formula  system  method  remark  initial-state O 1s binding-energy shift (relative to its element's mean in the defect-free film) [eV]  initial-state O 1s binding-energy shift (relative to the same atom without the defect) [eV]
a-In–Ga–Zn–O with cation ratio In:Ga:Zn = 2:1:1  O atom (bonded to 3 In and 1 Ga; 3.65 Å from the defect) at an O vacancy holding two H (charge 0; as two H on metals; the missing O was bonded to 3 In and 1 Zn; nearest metals In at 2.0 Å, In at 2.2 Å, In at 2.3 Å, Zn at 3.1 Å and Ga at 3.6 Å)  r2SCAN meta-GGA  not checked against measurements; a learned potential made the glass; with the core hole its sign may differ  -0.13  0.09
InGaZnO4 (amorphous, quench rate = 3 K/ps)  O atom (bonded to 2 In and 2 Zn; 3.62 Å from the defect) at an O vacancy holding one H (charge +1; as H on metal; the missing O was bonded to 2 Ga and 1 Zn; nearest metals Ga at 1.8 Å, Ga at 2.0 Å, Zn at 2.7 Å, Zn at 2.9 Å and Zn at 3.2 Å)  r2SCAN meta-GGA  not checked against measurements; a learned potential made the glass; without the cell's charged background, about 0.2 eV higher per unit of positive charge; with the core hole its sign may differ  -0.09  0.10
a-In–Ga–Zn–O with cation ratio In:Ga:Zn = 3:1:2  O atom (of a hydroxyl; neighbours In at 2.15 Å (which has 6 O), In at 2.17 Å (6 O), Zn at 2.25 Å (5 O); H at 0.970 Å; 0.97 Å from the defect) at interstitial H (charge -1; as a hydroxyl; nearest metals In at 2.6 Å, In at 2.6 Å, Ga at 2.7 Å, Zn at 2.8 Å and In at 3.1 Å)  r2SCAN meta-GGA  not checked against measurements; a learned potential made the glass; it may ionize in a larger cell; metals trap two of the electrons, and in HSE06 such forms are almost never as stable as charge +1; without the cell's charged background, about 0.2 eV higher per unit of positive charge; with the core hole its sign may differ  0.77  0.67
a-In–Ga–Zn–O with cation ratio In:Ga:Zn = 1:1:4  O atom (bonded to 1 Ga and 3 Zn; 2.70 Å from the defect) at an O vacancy (charge 0; the missing O was bonded to 1 In, 1 Ga and 2 Zn; nearest metals Ga at 1.6 Å, Zn at 1.7 Å, In at 2.4 Å, Zn at 2.6 Å and Zn at 3.3 Å)  r2SCAN meta-GGA  not checked against measurements; a learned potential made the glass; with the core hole its sign may differ  0.00  -0.04
amorphous In-Ga oxide (In:Ga = 1:2)  O atom (bonded to 2 In and 1 Ga; 3.59 Å from the defect) at an O vacancy (charge 0; the missing O was bonded to 1 In and 2 Ga; nearest metals Ga at 1.6 Å, Ga at 1.7 Å, In at 2.2 Å, In at 3.3 Å and Ga at 3.5 Å)  r2SCAN meta-GGA  not checked against measurements; a learned potential made the glass; with the core hole its sign may differ  -0.81  0.01
non-crystalline Ga2O3  O atom (bonded to 3 Ga; 2.65 Å from the defect) at an O vacancy holding one H (charge -1; as H on metal; the missing O was bonded to 3 Ga; nearest metals Ga at 1.7 Å, Ga at 1.9 Å, Ga at 2.2 Å, Ga at 2.7 Å and Ga at 3.2 Å)  r2SCAN meta-GGA  not checked against measurements; a learned potential made the glass; metals trap two of the electrons, and in HSE06 such forms are almost never as stable as charge +1; without the cell's charged background, about 0.2 eV higher per unit of positive charge; with the core hole its sign may differ  -0.28  -0.33
a-In–Ga–Zn–O with cation ratio In:Ga:Zn = 4:2:3  O atom (neighbours Ga at 1.84 Å (which has 4 O), Zn at 1.91 Å (4 O), In at 2.16 Å (5 O); 3.35 Å from the defect) at interstitial H (charge -1; as H on metal; nearest metals In at 1.8 Å, Zn at 2.3 Å, In at 2.8 Å, Zn at 3.0 Å and Zn at 3.1 Å)  r2SCAN meta-GGA  not checked against measurements; a learned potential made the glass; usually not the lowest form at this charge; without the cell's charged background, about 0.2 eV higher per unit of positive charge; with the core hole its sign may differ  0.46  0.41
amorphous In-Ga-Zn oxide (In:Ga:Zn = 1:2:1)  O atom (bonded to 1 In and 3 Ga; 3.30 Å from the defect) at an O vacancy (charge 0; the missing O was bonded to 1 In and 2 Ga; nearest metals In at 1.6 Å, Ga at 1.7 Å, Ga at 2.1 Å, Ga at 3.5 Å and Ga at 3.7 Å)  r2SCAN meta-GGA  not checked against measurements; a learned potential made the glass; with the core hole its sign may differ  -0.10  -0.05
amorphous In-Ga-Zn oxide (In:Ga:Zn = 2:1:2)  O atom (bonded to 1 In and 3 Zn; 1.97 Å from the defect) at interstitial H (charge -1; as a hydroxyl; nearest metals Ga at 2.3 Å, In at 2.4 Å, Zn at 2.7 Å, In at 2.7 Å and Zn at 2.8 Å)  r2SCAN meta-GGA  not checked against measurements; a learned potential made the glass; it may ionize in a larger cell; metals trap two of the electrons, and in HSE06 such forms are almost never as stable as charge +1; without the cell's charged background, about 0.2 eV higher per unit of positive charge; with the core hole its sign may differ  -0.34  0.08
a-In–Ga–Zn–O with cation ratio In:Ga:Zn = 1:3:6  O atom (bonded to 1 Ga and 3 Zn; 2.79 Å from the defect) at an O vacancy holding two H (charge +2; as one H on metal and a hydroxyl; the missing O was bonded to 1 Ga and 3 Zn; nearest metals Ga at 1.7 Å, Zn at 2.0 Å, Zn at 2.1 Å, Zn at 2.4 Å and Ga at 3.3 Å)  r2SCAN meta-GGA  not checked against measurements; a learned potential made the glass; includes a lasting rearrangement of the glass; without the cell's charged background, about 0.2 eV higher per unit of positive charge; with the core hole its sign may differ  -0.27  0.15
a-In–Ga–Zn–O with cation ratio In:Ga:Zn = 2:1:3  O atom (bonded to 3 Zn; 4.00 Å from the defect) at an O vacancy holding two H (charge +2; as one H on metal and a hydroxyl; the missing O was bonded to 1 In and 3 Zn; nearest metals Zn at 1.7 Å, Zn at 2.2 Å, Zn at 2.2 Å, In at 2.5 Å and Zn at 3.0 Å)  r2SCAN meta-GGA  not checked against measurements; a learned potential made the glass; without the cell's charged background, about 0.2 eV higher per unit of positive charge; with the core hole its sign may differ  -0.18  -0.03
amorphous In-Zn oxide (In:Zn = 1:5)  O atom (neighbours Zn at 1.93 Å (which has 4 O), Zn at 2.00 Å (4 O), In at 2.10 Å (5 O), Zn at 2.16 Å (5 O); 2.53 Å from the defect) at an O vacancy (charge +2; the missing O was bonded to 3 In and 2 Zn; nearest metals In at 2.5 Å, In at 2.5 Å, Zn at 2.5 Å, In at 2.6 Å and Zn at 2.7 Å)  r2SCAN meta-GGA  not checked against measurements; a learned potential made the glass; without the cell's charged background, about 0.2 eV higher per unit of positive charge; with the core hole its sign may differ  0.25  0.53
amorphous ternary oxide containing indium and gallium in a mole ratio of 3 to 1  O atom (bonded to 3 In and 1 Ga; 2.98 Å from the defect) at an O vacancy (charge +2; the missing O was bonded to 1 In and 2 Ga; nearest metals Ga at 2.0 Å, Ga at 2.1 Å, In at 2.2 Å, Ga at 3.2 Å and In at 3.2 Å)  r2SCAN meta-GGA  not checked against measurements; a learned potential made the glass; without the cell's charged background, about 0.2 eV higher per unit of positive charge; with the core hole its sign may differ  0.72  -0.01
a-In–Ga–Zn–O with cation ratio In:Ga:Zn = 5:1:3  O atom (bonded to 3 In; 3.41 Å from the defect) at an O vacancy (charge 0; the missing O was bonded to 4 In; nearest metals In at 1.8 Å, In at 2.2 Å, In at 2.3 Å, In at 2.5 Å and In at 3.7 Å)  r2SCAN meta-GGA  not checked against measurements; a learned potential made the glass; with the core hole its sign may differ  -0.01  0.04
amorphous In-Ga-Zn oxide (In:Ga:Zn = 3:2:1)  O atom (bonded to 3 In and 1 Zn; 3.06 Å from the defect) at interstitial H (charge -1; as a hydroxyl; nearest metals Zn at 2.6 Å, Ga at 2.6 Å, In at 2.8 Å, Ga at 2.9 Å and Zn at 3.3 Å)  r2SCAN meta-GGA  not checked against measurements; a learned potential made the glass; metals trap two of the electrons, and in HSE06 such forms are almost never as stable as charge +1; includes a lasting rearrangement of the glass; without the cell's charged background, about 0.2 eV higher per unit of positive charge; with the core hole its sign may differ  -0.09  0.12
a-In–Ga–Zn–O with cation ratio In:Ga:Zn = 1:3:2  O atom (neighbours Ga at 1.88 Å (which has 4 O), Ga at 1.90 Å (4 O), Zn at 1.96 Å (4 O); 3.41 Å from the defect) at an O vacancy holding one H (charge +1; as H on metal; the missing O was bonded to 1 In, 1 Ga and 2 Zn; nearest metals Ga at 1.8 Å, Zn at 1.9 Å, In at 2.4 Å, Zn at 2.6 Å and Ga at 3.6 Å)  r2SCAN meta-GGA  not checked against measurements; a learned potential made the glass; without the cell's charged background, about 0.2 eV higher per unit of positive charge; with the core hole its sign may differ  -0.44  -0.44
amorphous ternary oxide containing indium and zinc in a mole ratio of 1 to 1  O atom (bonded to 3 In and 1 Zn; 3.64 Å from the defect) at an O vacancy holding one H (charge +1; as H on metal; the missing O was bonded to 3 In and 1 Zn; nearest metals In at 2.0 Å, In at 2.3 Å, In at 2.5 Å, Zn at 2.6 Å and Zn at 2.6 Å)  r2SCAN meta-GGA  not checked against measurements; a learned potential made the glass; without the cell's charged background, about 0.2 eV higher per unit of positive charge; with the core hole its sign may differ  0.04  0.08
amorphous ternary oxide containing gallium and zinc in a mole ratio of 2 to 1  O atom (bonded to 2 Ga and 1 Zn; 3.76 Å from the defect) at interstitial H (charge -1; as a hydroxyl; nearest metals Ga at 2.4 Å, Zn at 2.4 Å, Ga at 2.7 Å, Ga at 2.9 Å and Ga at 2.9 Å)  r2SCAN meta-GGA  not checked against measurements; a learned potential made the glass; metals trap two of the electrons, and in HSE06 such forms are almost never as stable as charge +1; includes a lasting rearrangement of the glass; without the cell's charged background, about 0.2 eV higher per unit of positive charge; with the core hole its sign may differ  -0.46  -0.52
a-In–Ga–Zn–O with cation ratio In:Ga:Zn = 2:3:1  O atom (bonded to 3 Ga; 2.62 Å from the defect) at an O vacancy holding one H (charge +1; as H on metal; the missing O was bonded to 1 In, 2 Ga and 1 Zn; nearest metals Ga at 2.0 Å, Ga at 2.2 Å, Zn at 2.2 Å, In at 2.6 Å and Ga at 2.9 Å)  r2SCAN meta-GGA  not checked against measurements; a learned potential made the glass; includes a lasting rearrangement of the glass; without the cell's charged background, about 0.2 eV higher per unit of positive charge; with the core hole its sign may differ  0.12  -0.37
amorphous ternary oxide containing indium and zinc in a mole ratio of 1 to 3  O atom (bonded to 1 In and 3 Zn; 3.36 Å from the defect) at an O vacancy (charge 0; the missing O was bonded to 1 In and 3 Zn; nearest metals Zn at 1.8 Å, Zn at 1.8 Å, Zn at 1.8 Å, In at 2.2 Å and Zn at 3.1 Å)  r2SCAN meta-GGA  not checked against measurements; a learned potential made the glass; includes a lasting rearrangement of the glass; with the core hole its sign may differ  -0.25  -0.07
amorphous In-Zn oxide (In:Zn = 5:1)  O atom (bonded to 3 In and 1 Zn; 2.88 Å from the defect) at an O vacancy (charge 0; the missing O was bonded to 4 In; nearest metals In at 1.8 Å, In at 2.0 Å, In at 2.8 Å, In at 2.8 Å and In at 3.7 Å)  r2SCAN meta-GGA  not checked against measurements; a learned potential made the glass; the structure isn't a minimum in HSE06; it may ionize in a larger cell; includes a lasting rearrangement of the glass; with the core hole its sign may differ  0.03  0.17
amorphous ternary oxide containing indium and gallium in a mole ratio of 2 to 1  O atom (bonded to 2 In and 2 Ga; to 1 In and 2 Ga without the defect; 2.56 Å from the defect) at an O vacancy holding one H (charge +1; as H on metal; the missing O was bonded to 2 In and 1 Ga; nearest metals In at 2.0 Å, In at 2.1 Å, Ga at 2.8 Å, In at 3.1 Å and Ga at 3.2 Å)  r2SCAN meta-GGA  not checked against measurements; a learned potential made the glass; includes a lasting rearrangement of the glass; without the cell's charged background, about 0.2 eV higher per unit of positive charge; with the core hole its sign may differ  -0.61  0.14
a-In–Ga–Zn–O with cation ratio In:Ga:Zn = 3:1:1  O atom (bonded to 3 In and 1 Zn; 3.84 Å from the defect) at an O vacancy holding one H (charge +1; as H on metal; the missing O was bonded to 1 In and 3 Zn; nearest metals In at 2.0 Å, Zn at 2.1 Å, Zn at 2.2 Å, Zn at 2.7 Å and Zn at 3.2 Å)  r2SCAN meta-GGA  not checked against measurements; a learned potential made the glass; without the cell's charged background, about 0.2 eV higher per unit of positive charge; with the core hole its sign may differ  0.46  -0.04
a-In–Ga–Zn–O with cation ratio In:Ga:Zn = 2:2:1  O atom (bonded to 1 In, 1 Ga and 2 Zn; 3.88 Å from the defect) at interstitial H (charge +1; as a hydroxyl; nearest metals In at 2.5 Å, In at 2.7 Å, In at 2.7 Å, In at 2.7 Å and Zn at 2.7 Å)  r2SCAN meta-GGA  not checked against measurements; a learned potential made the glass; includes a lasting rearrangement of the glass; without the cell's charged background, about 0.2 eV higher per unit of positive charge; with the core hole its sign may differ  0.39  0.07